Computed values

clean Si(001)-2×1, gain peak (mostly the Ge-H stretch of GeH3 bonded to Si; the higher in wavenumber of 2 such) in the infrared difference spectrum (after less before, reacting groups only, field normal to the surface, 20 cm-1 line width) of the step GeH4(g) → GeH3* + H* (at the two atoms of one dimer (bare Si and bare Sn)), 2.4 nm² cell by r2SCAN+rVV10 (remark: not checked against measurements; the product may have lower forms) => per-cell gain in infrared absorption intensity, given as that of one equally tall line 32 km/mol